Compound, Symmetry, Case, Theory, Remark, Result
SnPtS3Se, -, "two-dimensional (2D) nanosheet, +6% uniaxial strain along a shortest lattice vector", PBE0@PBE, -, calculated min. direct gap 2.962 eV
hexagonal AlCN2, P63/mmc, -, PET-OMAD-S (machine-learned potential), -, formation energy -0.26 eV/atom
monoclinic Ge3SiO8, C2, -1% biaxial strain in the (001) plane, GLLB-SC, -, CBM effective mass 0.56 m_e
tetragonal silver yttrium germanide AgY2Ge2, P4/mbm, +2% biaxial strain in the (100) plane, PBE, "doubtful: the average over energy may be far from the value at the Fermi level itself, and can even change the other way", "near-Fermi-level density of states (DOS, window half-width ≈ 0.2 eV) 0.508 states/eV per atom"
AlBAs2, Pmm2, -, HSE06@PBE, -, calculated E_gap 0.89 eV
tetragonal magnesium mercury selenide MgHgSe2, P-4m2, -, LDA, -, B_0 56 GPa
cubic HgPb2TeO6, Fm-3m, -, r2SCAN, -, atomic volume 14.5 Å³ per atom
monoclinic Ge2CO6, C2, -, PBEsol, -, smallest first-neighbour distance of oxygen 1.394 Å; distance from oxygen to the furthest atom in its first coordination sphere 1.738 Å
hexagonal GaBNP, P-6m2, -, LDA, -, hole eff. mass (directional harmonic avg.) 0.215 m_e
orthorhombic Ti3CN2, Cmcm, -, PBEsol, -, atomic volume 9.5 Å³ per atom
orthorhombic potassium niobate (KNbO3), Amm2, -, PBE, -, distance from potassium to the furthest atom in its first coordination sphere 3.062 Å
tetragonal ruthenium vanadium nickel silicide RuVNi2Si8, P4/mmm, -, PBE, -, magnetic moment per atom 0.14 μB/atom
rhombohedral In3Ga2P3As2, R3m, -, r2SCAN, -, calculated E_gap 0.49 eV
Cd2SSe, P3m1, -, PBEsol, -, calculated min. direct gap 0.632 eV
hexagonal perovskite cesium magnesium chloride, -, -1.2% biaxial strain in the (0001) plane, PBE, -, strain energy 1.146 meV/atom; average in-plane stress (tensile positive) -0.391 GPa
2H-silicon carbide, -, started as wurtzite, PBE, doubtful: it includes the strain energy of another functional's geometry, energy per atom referenced to the P3m1 structure -536.5 meV/atom